First-principles data

At the r2SCAN on r2SCAN+rVV10 geometries level, a surface Mo atom (bonded to 10 Mo, and to 2 O of the adsorbate; 0.2 Å above the adsorbate-free surface's top heavy atom) beside intact adsorbed Ru(acac)3 on clean Mo(110) surface (surface concentration Γ = 0.65 nm⁻²) (remark: partly dissociated, with a bond stretched by over 18%; at best metastable, as a reacted form is lower) shows a Bader charge of Mo (ground state) of 0.29 e and a Bader charge of Mo (with the core hole, counting its charge) of -0.12 e.